Calculated properties

Crystal	Symmetry	Theory	Average distance from Au to its 2 nearest neighbors [Å]
AuAsO₂	P2₁/m, #11	DFT (PBEsol)	2.052